- NiZrTe2 (space group Cmce): r2SCAN+rVV10 interlayer sliding barrier 3.68 meV/Å², sliding energy barrier (higher value if there are two interlayer gaps) 3.68 meV/Å²
- Bi2TeSe6 (space group C2/m): r2SCAN+D4 interlayer sliding barrier 1.45 meV/Å², sliding energy barrier (higher value if there are two interlayer gaps) 1.45 meV/Å²